Calculated properties

Compound	Symmetry	Case	Theory	Calculated E_gap [eV]
Ti3WAl2C2	P3m1	-	HSE06 hybrid DFT	0.00
SrLa2Ag	P4mm, No. 99	(110) surface, 5.3 Å slab	HSE06 hybrid DFT	0.00
Pb4CdTeSSe3	Pm, No. 6	-	HSE06 hybrid DFT	0.89
KInTe2	I4/mcm	-	rSCAN	1.33